Computed values

compound; space group; case; functional; remark; result
SrO2 (strontium dioxide); -; (100)-oriented slab, about 10 Å thick, with Se for the outermost O; HISS; -; ionization potential 6.1 eV
Pt2PdGe4; R-3m, rhombohedral; (11-20) face, 6.0 Å film; PBEsol; -; density of states within about 0.2 eV of the Fermi level 0.472 states/eV per atom
Ca2Ni4ZnP3; P-4m2; neutral Ca vacancy, 30-atom cell, from the pure elements; rev-vdW-DF2; doubtful: it includes the strain energy of another functional's geometry; defect formation energy 3.4 eV
Ga6P3As2Sb; Cm, monoclinic; Ge substituting for As (site 2 of 2), 1 in 6; r2SCAN+D3(BJ); -; substitution energy 1.2 eV
Sc2NiIn2Sn4; Cmmm, orthorhombic; (110) face, 12.4 Å film; r2SCAN+rVV10; -; calculated band gap 0.0 eV
CaC6; P63/mmc, hexagonal; -; rVV10; -; density of states within about 0.4 eV of the Fermi level 0.217 states/eV per atom
Nb5Te4; I4/m, tetragonal; Na substituting for Nb (12-fold site), 1 in 15; HSEsol; -; density of states within about 0.4 eV of the Fermi level 0.494 states/eV per atom
FeCo3Ge; Cmcm, orthorhombic; (010) face, 14.1 Å film; HSE03; doubtful; work function 4.0 eV
Hf3ZrRh2; P4/mmm, tetragonal; (110) face, 4.6 Å film; PBEsol; -; density of states within about 0.2 eV of the Fermi level 0.891 states/eV per atom
La8Ru3Pt2; P-1, triclinic; neutral missing Ru atom (6-fold site), 26-atom cell; r2SCAN; -; "mean outward shift of the defect site's first shell of neighbours 0.043 Å; largest shift of a host atom 0.269 Å"
Ag2CrO2; P-3m1, trigonal; (10-10) face, 10.1 Å film; r2SCAN; -; surface energy 1.2 J/m²
Li2TeI6; R-3, rhombohedral; -; PET-MAD-S 1.6+D3(BJ) (machine-learned potential); -; "elastic constant C44 6.21 GPa; Poisson's ratio (Hill average) 0.230"